Calculated properties

Formula; Space group; Functional; Remark; ΔHf [eV per atom]; experiment
Cu2CdSnS2TeSe; P1; HSE06; -; -0.47; -
Na2GeBr2Cl2; Cmmm; PBEsol; -; -1.35; -
SrHgF4; P4/mmm; PBEsol; -; -2.68; -
TeSePtS6; Cm; PET-OMat-S+D3(BJ) (machine-learned potential); -; -0.10; -
V2Al5Zn; Cmmm; BLYP; doubtful: it includes the strain energy of another functional's geometry; -0.21; -
Cu3TaS3Te; R3m; PBEsol; -; -0.54; -
NiTa; P4/nmm; OFR2; -; -0.25; -
YIr; P63/mmc; PBEsol; -; -0.65; YIr (phase not stated): formation enthalpy = -132 kJ/mol (298 K, high temperature calorimetry)
BiSbS3; Pmn21; LDA; doubtful: it includes the strain energy of another functional's geometry; -0.41; -
CsGaGeSeS3; P1; PET-OMat-S+D3(BJ) (machine-learned potential); -; -0.73; -
MgSO4 (anhydrous magnesium sulfate); Pmn21; HSE06; doubtful: it includes the strain energy of another functional's geometry; -2.08; MgSO4 (orthorhombic): formation enthalpy = -1284.9 kJ/mol (298 K)
Sc3As2Bi; P-3m1; HSE06; -; -1.34; -
Na3SH; Pm-3m; PBEsol; -; -0.68; -
AuAg4In; P3m1; AM05; -; 0.02; -
La5LuIn2N2; I4/mmm; LDA; -; -1.02; -
Zr6C5; C2/m; r2SCAN; -; -1.03; -
PtPd3Ge2Si2; Amm2; PBEsol; -; -0.52; -
Mg2Zn2S2SeTe; Pm; r2SCAN; -; -1.13; -
InGa2BP4; R3m; r2SCAN; -; -0.22; -
Cu2SnCl6; R-3; r2SCAN+D3(BJ); -; -0.93; -
Ti2C (dititanium carbide); P42/mnm; MACE-MPA-0 (machine-learned potential); -; -0.69; -
Ti2PdN; P63/mmc; r2SCAN; -; -1.25; -
Sc2HfPt2; P-3m1; r2SCAN; -; -1.06; -
Sc3Sb2; R-3m; PET-OMAD-S (machine-learned potential); -; -0.71; -